Computed values

DFT-r2SCAN gives ZrCoAl₅ (P4/mmm) a bulk modulus of 121 GPa.